Calculated properties

crystal, case, functional, remark, result
"otherwise clean Si(001)-2×1, calculated in a cell of four dimers", "reaction Cl* + H* → HCl(g) (recombinative desorption) at the two atoms of one dimer (Si-Cl and Si-H), in-plane supercell area 1.18 nm²", r2SCAN+rVV10, not checked against measurements, reaction energy to the separated products 2.93 eV
surface reaction CF3C(O)2CHC(CF3)O_ads → CHC(CF3)O_ads + CF3C(O)O_ads over Ir(111), -, optB88-vdW//rev-vdW-DF2, not checked against measurements, "reaction energy relative to isolated adsorbed species, without coadsorbate interactions -0.85 eV"
amorphous HfO2 surface bearing 6.7 OH groups per nm², "reaction O-H* + SiMe2(tBu)(NMe2) → O-SiMe2(tBu)* + HNMe2 (SiMe2(tBu)(NMe2) = (tert-butyl)(dimethylamino)dimethylsilane), in-plane cell area 1.19 nm²", rev-vdW-DF2//r2SCAN+rVV10, not checked against measurements; one patch of a glass that a learned potential made, "reaction energy to the adsorbed products, relative to the separated reactants -1.16 eV; reaction energy between isolated reactants and isolated products -0.83 eV; by-product desorption energy 0.33 eV"
splitting of surface-bound BCl into adsorbed boron and chlorine atoms on Ru(0001), -, r2SCAN+rVV10//rev-vdW-DF2, not checked against measurements, "reaction energy relative to isolated adsorbed species, without coadsorbate interactions -0.54 eV"
reaction CCHCHCHCHCC* + O* → CCCHCHCHCC* + OH* on the Mo(110) surface, -, rev-vdW-DF2, not checked against measurements, "reaction energy relative to isolated adsorbed species, without coadsorbate interactions 0.91 eV"
SiO2(101) surface (α-cristobalite) bearing 4.9 OH/nm² as single silanols, "reaction O-SiH2(NEt2)* → O-SiH2(NHEt)* + CH2=CH2 (alkene elimination; following O-H* + SiH2(NEt2)2 → O-SiH2(NEt2)* + HNEt2; the grafted Si is bonded to one O of the surface), in-plane supercell area 1.63 nm²", ωB97M-V//r2SCAN+rVV10, not checked against measurements, "reaction energy to the separated products 0.83 eV; ΔEr to the adsorbed product state, prior to desorption 0.80 eV; product desorption energy 0.03 eV"
SiHBr3_ads → SiBr3_ads + H_ads on silicon-terminated TiSi2(111) with the C54 structure, -, r2SCAN+rVV10//rev-vdW-DF2, not checked against measurements, "reaction energy relative to isolated adsorbed species, without coadsorbate interactions -0.80 eV"
the reaction CH2CNHCH2* → CH2CNHCH* + H* on Rh(111), -, RPBE//rev-vdW-DF2, not checked against measurements, "reaction energy relative to isolated adsorbed species, without coadsorbate interactions -0.04 eV"
the reaction Ni(Me-amd)* → Ni* + Me-amd* on Al/Ni-terminated NiAl(110) precovered with 4.3 CN per nm², "0.94 nm² cell, Me-amd: N,N'-dimethylacetamidinate", rev-vdW-DF2, "this method puts whole depositions too far uphill; the surface itself rearranges; the layer rearranges into a higher form than its reference, and a lower one may exist; the search may have missed a lower arrangement of the layer", "reaction energy relative to isolated adsorbed species, without coadsorbate interactions -0.51 eV"
the reaction NHNH* → NHN* + H* on Ni(111), -, r2SCAN+rVV10//rev-vdW-DF2, not checked against measurements, "reaction energy relative to isolated adsorbed species, without coadsorbate interactions 0.17 eV"
amorphous Al2O3 with 7.2 OH per nm², "reaction WOCl4 → WOCl3* + Cl* (with one of the surface's O pulled off it and onto the W in the product's settled form), 1.11 nm² cell", r2SCAN+rVV10, not checked against measurements; one patch of a glass that a learned potential made; other bonds change too; the slab has a lower form, "ΔEr for forming the adsorbed products from the non-interacting reactants, with the surface annealed -2.26 eV"
the reaction AlClF2* → AlClF* + F* on Al-terminated Al3Ta(110), -, optB88-vdW//rev-vdW-DF2, this method puts whole depositions too far uphill, "reaction energy relative to isolated adsorbed species, without coadsorbate interactions 0.81 eV"
"CH3CH* ⟶ CH2CH* + H* at the Si-terminated (011) facet of RhSi (MnP structure type, lattice constants b < a < c)", -, rev-vdW-DF2, not checked against measurements, "reaction energy relative to isolated adsorbed species, without coadsorbate interactions 0.25 eV"
Al–Cl bond cleavage (Al(N(CH3)2)2Cl* → Al(N(CH3)2)2* + Cl*) on the Al/Co termination of CoAl(110), -, RPBE//rev-vdW-DF2, this method puts whole depositions too far uphill, "reaction energy relative to isolated adsorbed species, without coadsorbate interactions 0.10 eV"
dissociation of adsorbed SiH3SiH into adsorbed SiH3 and SiH on the Si-terminated (112) surface of tetragonal WSi2, -, RPBE//rev-vdW-DF2, not checked against measurements, "reaction energy relative to isolated adsorbed species, without coadsorbate interactions -0.33 eV"
reaction TiCpCl3* + Al* → TiCpCl2* + AlCl* on Al-terminated Al3Ti(110), -, r2SCAN+rVV10//rev-vdW-DF2, this method puts whole depositions too far uphill; may include the slab's own magnetism, "reaction energy relative to isolated adsorbed species, without coadsorbate interactions -1.22 eV"